Calculated properties

When a Ga atom (bonded to 4 O at 1.77 to 1.94 Å) in InGaZnO$_4$ quenched into the amorphous state at 3 K ps⁻¹ (pristine structure from quench run 7) is calculated with LAK on r²SCAN geometries (remark: such values missed their lab check; a learned potential made the glass), the quadrupole coupling C_Q of ⁷¹Ga is 27.1 MHz.